Computed values

At the PBE level, CdHgSSe (P3m1) shows a wavenumber of the lowest-lying optical phonon at the Brillouin zone centre (negative if imaginary) of 29.17 cm-1.

According to PBE, a 2D slab of CoF2 has a magnetization M of 1.00 μB per atom.

At the r²SCAN level, orthorhombic RuB2 (+0.8% equibiaxial strain in (001)) shows a longest Ru–neighbour distance in the first coordination sphere of 2.271 Å and an out-of-plane strain ε⊥ for the (001) orientation of -0.316 %.

According to WC, ordered Mg0.25Zn0.75O (P3m1) (-1.6% axial strain in the [1-100] direction) has a hole eff. mass (directional harmonic avg.) of 0.680 m_e.